Calculated properties

r²SCAN run on trigonal CaFe2As2 (space group P-3m1, trigonal) finished: magnetic moment = 0.00 μB per atom
r²SCAN run on orthorhombic MgCrVF6 (space group Pmn21, orthorhombic) finished: magnetic moment = 0.00 μB per atom
r²SCAN run on orthorhombic ZnSnN2 (space group Pmc21, orthorhombic) finished: magnetic moment = 0.00 μB per atom
r²SCAN run on hexagonal Co3Cu2Al9 (space group P63/mmc, hexagonal) finished: magnetic moment = 0.00 μB per atom
r²SCAN+U run on orthorhombic Tl4TiSnO6 (space group Pmn21, orthorhombic) finished: magnetic moment = 0.00 μB per atom
r²SCAN run on rhombohedral NaBO2 (space group R-3m, rhombohedral) finished: magnetic moment = 0.00 μB per atom
GGA-PBEsol run on orthorhombic Ir2ZnSn2 (space group Pmmn, orthorhombic) finished: magnetic moment = 0.00 μB per atom
r²SCAN run on tetragonal Ti2RuO6 (space group P42/mnm, tetragonal) finished: magnetic moment = 0.00 μB per atom
r²SCAN run on orthorhombic CdSbAs (space group Pna21, orthorhombic) finished: magnetic moment = 0.00 μB per atom
r²SCAN+rVV10 run on rhombohedral BiSiTe3 (space group R-3, rhombohedral) finished: magnetic moment = 0.00 μB per atom
r²SCAN run on orthorhombic SiBO2N (space group Ima2, orthorhombic) finished: magnetic moment = 0.00 μB per atom
r²SCAN+U run on orthorhombic Cu2FeAlO4 (space group Pmn21, orthorhombic) (remark: the magnetic order is undecided) finished: magnetic moment = 0.62 μB per atom
r²SCAN run on beta-Pd2As finished: magnetic moment = 0.00 μB per atom
r²SCANh run on Mo2Si2O7 (space group P-31m) finished: magnetic moment = 0.00 μB per atom
r²SCAN run on zinc-blende CdSe (space group F-43m) finished: magnetic moment = 0.00 μB per atom
r²SCAN run on HgSnF6 (space group P-1) finished: magnetic moment = 0.00 μB per atom
r²SCAN+rVV10 run on orthorhombic Ge3TeSe2 (space group Pnma, orthorhombic) finished: magnetic moment = 0.00 μB per atom
r²SCAN+U run on orthorhombic AlWO4 (space group Pmn21, orthorhombic) finished: magnetic moment = 0.00 μB per atom
GGA-PBEsol run on orthorhombic La2ScO3 (space group Immm, orthorhombic) finished: magnetic moment = 0.00 μB per atom
r²SCAN run on tetragonal PbMg4GeV2O12 (space group I-42d, tetragonal) finished: magnetic moment = 0.00 μB per atom
r²SCAN run on orthorhombic BaLaAlO4 (space group P212121, orthorhombic) finished: magnetic moment = 0.00 μB per atom
r²SCAN run on cubic NbCu7 (space group Fm-3m, cubic) finished: magnetic moment = 0.24 μB per atom
r²SCAN run on tetragonal Nb3Si (space group I-4, tetragonal) finished: magnetic moment = 0.00 μB per atom
r²SCAN+U run on BiVWO6 (space group Pna21) finished: magnetic moment = 0.22 μB per atom